rev-vdW-DF2 gives a 5-layer stack of WS2 in AbA BcB CaC AcA CbC stacking (stacking sequence read from the bottom up, capital letters denote anions) (remark: not checked against measurements) a lattice constant set equal to that of the freestanding monolayer of 3.170 Å, a layer-layer binding energy per vdW interface of 22.63 meV/Å^2, a Δφ (electrostatic potential in vacuum, above minus below) of -183.4 mV and a vertical 2D polarization (up is positive) of -1.624 pC/m.